Computed values

| Crystal | Symmetry | Functional | Mean Rb–neighbor distance (14 nearest neighbors) [Å] |
|---|---|---|---|
| Rb2PbCd2Se4 | C2/m | DFT-HSE06 | 3.929 |